Calculated properties

first transition state in the aqueous cleavage of the B-N bond of B(OH)2-NHBH2 (a cluster model of boron nitride) by acid hydrolysis with H3O⁺, 3 further explicit waters, etchant at 1 mol/L, associative path; at this point: B-O forms; B3LYP-D4/C-PCM; B-N bond distance (bond to the leaving group): 1.477 Å; magnitude of the imaginary wavenumber: 211 cm-1; bond-forming B–O distance: 1.939 Å; angle of the bond being formed to the leaving-group bond: 99 degrees
Na adatom on free-standing 1H-phase MoS2 monolayer with three missing S columns about a single ring; rev-vdW-DF2 on r²SCAN+rVV10 geometries (remark: the same calculation in r2SCAN+rVV10 missed its lab check); E_bind at the most favourable binding site, free-atom reference, positive when bound: 2.85 eV; transition-state energy relative to the isolated atom, for passage through the sheet: 1.51 eV; lowest-energy-site energy with respect to an adatom on the pristine monolayer: -1.66 eV; relative energy of the pass-through transition state (zero: adatom on pristine sheet): 2.70 eV